Q: What does r2SCAN with HSE06 band edges give for Nb3In on AlGaN2(000-1) (remark: this method failed its lab check)?
A: The ΦBn is 1.73 eV and the ΦBp is 2.45 eV.

Q: What does r2SCAN+rVV10 give for ZrSiO₄(110) [I4₁/amd]/LiRhO₂(10-14) [R-3m]?
A: The interfacial work of separation is 1.04 J/m², the shortest nearest-neighbor distance across the interface is 2.02 Å and the interface dipole potential is 0.83 eV.

Task: estimate the r2SCAN+rVV10 with HSE06 band edges result for P63mc CdS(10-10) on P-6m2 InSe(0001).
Answer: valence-band offset (CdS minus InSe) -0.44 eV and conduction-band offset (CdS minus InSe) 0.65 eV

Task: estimate the DFT-r2SCAN result for an a-P₀.₆Hf₀.₄O₁.₆₇N₀.₄₂/GaN stack (remark: a learned potential made the glass).
Answer: density of the insulating layer 4.317 g/cc and relative permittivity of the insulating film at optical frequencies 2.827

Q: What does r2SCAN+rVV10 give for Mo(110) on MoO2(100) (tugarinovite structure)?
A: The interfacial work of separation is 2.74 J/m², the min(W_sep, 2γ_metal) is 2.74 J/m², the contact angle θ is 101 ° and the interlayer distance at the interface is 1.51 Å.

Q: What does r2SCAN+rVV10 give for ZrSiO₄(110) [I4₁/amd]/RuO₂(100) [P4₂/mnm] (remark: an idealized interface; this method failed its lab check)?
A: The frozen-ion inverse interfacial capacitance is 1.2 m²/F and the ΔEOT in the optical (ion-clamped) limit is 0.4 Å.

Task: estimate the DFT-r2SCAN result for ScNi₂ on O-terminated diamond(110).
Answer: interface energy E_int -2.65 J/m²

Q: What does r2SCAN+rVV10 with HSE06 band edges give for Pnma Li3PO4(100) on P-3m1 BaMg2Bi2(10-11)?
A: The valence-band offset (Li₃PO₄ minus BaMg₂Bi₂) is -5.06 eV and the conduction-band offset (Li₃PO₄ minus BaMg₂Bi₂) is 2.34 eV.

Task: estimate the dielectric-dependent PBE0 result for an a-Si₀.₆Hf₀.₄O₂/4H-SiC stack (remark: a learned potential made the glass).
Answer: calculated Eg of the dielectric 7.980 eV

Task: estimate the r2SCAN+rVV10 result for Tc(10-10) [P6₃/mmc]/Ag₂BaS₂(10-11) [P-3m1].
Answer: shortest nearest-neighbor distance across the interface 2.43 Å and interface dipole potential 1.92 eV

Task: estimate the r2SCAN+rVV10 result for BaPd(010) [Cmcm]/SrCaGe(001) [Pnma].
Answer: shortest nearest-neighbor distance across the interface 3.20 Å and interface dipole potential -0.17 eV

Q: What does r2SCAN+rVV10 give for IrO₂(110) [P4₂/mnm]/ThRh₃(100) [Pm-3m]?
A: The interfacial work of separation is 3.94 J/m², the shortest nearest-neighbor distance across the interface is 2.30 Å and the contact potential difference Φ(IrO₂) − Φ(ThRh₃) is 2.62 eV.

Q: What does r2SCAN with HSE06 band edges give for Sb on In₂AsP(001) (remark: this method failed a lab check: a barrier's change between two contacts on one III–V crystal; this method failed a lab check: a barrier's change between two nitrides or other such compounds on Si or Ge)?
A: The ΦBn is 0.15 eV and the ΦBp is 0.60 eV.

Task: estimate the r2SCAN+rVV10 result for HfO₂(100) (polar orthorhombic hafnia structure) with a Cu(001) overlayer.
Answer: interlayer distance at the interface 1.75 Å

Q: What does r2SCAN+rVV10 give for Rh(111) [Fm-3m]/ScAlO₃(100) [Pnma] (remark: this method failed a lab check: work of separation)?
A: The interfacial work of separation is 1.67 J/m².

Task: estimate the DFT-r2SCAN result for Tc in Cu.
Answer: d(SFE)/dc 0.608 mJ/m² per at.%, stacking-fault formation energy per unit area in the pure metal 51.074 mJ/m² and solute misfit volume 4.334 Å³